Computed values

We ran HSE06 hybrid DFT on double perovskite BiCl6Cs2Cu and found that its calculated band gap is 2.22 eV.

We ran SevenNet-l3i5 (machine-learned potential) on AlCu5NiRu (Pmm2) and found that its lowest optical phonon at the zone centre (negative if imaginary) is 94.65 cm⁻¹.